Simulation summary

With G0W0 from HSE06 with spin-orbit coupling, we obtain for trigonal Sn2Bi2Te5 (P-3m1, No. 164) a signed inversion gap at the G0W0 level (negative when bands are inverted) of 0.07 eV and a G₀W₀ margin of the topological class of 0.07 eV.

With G0W0 from HSE06 with spin-orbit coupling, we obtain for rhombohedral In2HgTe (R-3m, No. 166) a signed inversion gap at the G0W0 level (negative when bands are inverted) of 1.03 eV and a G₀W₀ margin of the topological class of 1.03 eV.

With G0W0 from HSE06 with spin-orbit coupling, we obtain for cubic HgCs2Te (Fm-3m, No. 225) a signed inversion gap at the G0W0 level (negative when bands are inverted) of 3.04 eV and a G₀W₀ margin of the topological class of 3.04 eV.